Computed values

Task: estimate the TASK result for Ca$_{6}$La$_{6}$ScGa$_{6}$Al$_{6}$Hf$_{6}$SbO$_{48}$ (P1).
Answer: calculated band gap 4.0 eV

Task: estimate the r2SCAN+rVV10 result for defect chalcopyrite MgGa$_{2}$Se$_{4}$.
Answer: net moment 0.0 μB per atom